Calculated properties

With SevenNet-l3i5 (machine-learned potential), we obtain for Ba3MgZn2B3O9F3 (R3) a speed of sound (shear waves, polycrystal) of 2.570 km s⁻¹ and a Debye temperature (elastic) of 354.6 K.

Calculations on ZrO2 (P42/nmc) with r²SCAN (remark: doubtful) yield a mh* (harmonic average over directions) of 1.573 m_e.

With GGA-PBE, we obtain for orthorhombic InAl2P3 (Imm2, No. 44) (remark: doubtful: it includes the strain energy of another functional's geometry) a formation enthalpy of -0.50 eV/atom.

Experiment gives NbN (phase not stated) a formation enthalpy of -59 kcal/mol (298 K). Calculations on WC-type niobium nitride (P-6m2, No. 187) with r²SCAN+rVV10 (remark: doubtful: it includes the strain energy of another functional's geometry) yield a formation enthalpy of -1.46 eV/atom.

With GGA-PBE, we obtain for orthorhombic Bi2TaSbO8 (Immm, No. 71) (remark: doubtful: the cell and its end members may not have kept one structure) a BiSbO4–BiTaO4 mixing energy (Cmmm endmembers as reference) of 17.17 meV per atom.

Calculations on substitutional As on the Te site (6-fold site) in trigonal Sn2GeSeTe2 (P3m1, No. 156) (on 1 of 8 sublattice sites) with r²SCAN yield a computed widest band gap in the vicinity of the Fermi level of 0.263 eV and a computed E_gap (HOMO-LUMO) of 0.000 eV.

With GGA-PBEsol, we obtain for Sc2ZnO4 (Fd-3m) an electron effective mass m* of 0.43 m_e.

Calculations on monoclinic TaVNb2O10 (Cm, No. 8) with r²SCAN (remark: doubtful) yield an electron effective mass m* of 0.64 m_e.